MgCoNi₂N (space group P4/mmm) by SevenNet-0 (machine-learned potential) → C44 23.55 GPa, Poisson's ratio νH in the Hill approximation 0.398, polycrystalline longitudinal elastic wave velocity vl 4.980 km s⁻¹, transverse elastic wave velocity in the polycrystal 2.049 km s⁻¹, θD from elastic constants 310.4 K
ordered ZnS₀.₂₅Te₀.₇₅ (space group I-42m) by Stillinger-Weber (force field) → C44 34.95 GPa, Poisson's ratio νH in the Hill approximation 0.333, polycrystalline longitudinal elastic wave velocity vl 4.626 km s⁻¹, transverse elastic wave velocity in the polycrystal 2.314 km s⁻¹, θD from elastic constants 260.6 K